Calculated properties

NiSi2 [Fm-3m], +1.5% uniaxial strain along [001] by GFN1-xTB (tight binding) (remark: without LO-TO splitting) => top optical phonon 198 cm⁻¹
YSi2TaO8 [I-4m2, #119] by DFT-PBEsol => hole mass (harmonic mean over directions) 2.417 m_e, shear modulus (Hill average) 98.83 GPa, Young's modulus (Hill average) 257.3 GPa, elastic constant C11 407.8 GPa, elastic constant C12 61.25 GPa
K2SnBrClI4 [I4mm, #107] by r2SCAN+D3(BJ) => volume 37.6 Å³ per atom
KScCd2F8 [Cm] by DFT-PBE => volume 19.5 Å³ per atom
Cr2VAs2I2 [C2/m, #12], +2.4% uniaxial strain along [001] by DFT-PBE (remark: doubtful) => density of states within about 0.2 eV of the Fermi level 0.197 states/eV per atom, spin polarisation near the Fermi level 92.46 %
Zn2SnSiO6 [R3, #146], +2% biaxial strain in the (11-20) plane by DFT-r2SCAN => mean electron mass 0.26 electron masses
MgAgAs-type ScAuSn by DFT-PBEsol => lattice constant a 6.419 Å, density 9.056 g/cm³, mean distance to the nearest neighbour 2.780 Å [measured: a = 6.422 Å (MgAgAs type, X-ray powder diffraction)]
TiSiO4 (titanium orthosilicate) [F-43m, #216], at 2 GPa by PBE0 => calculated band gap 6.64 eV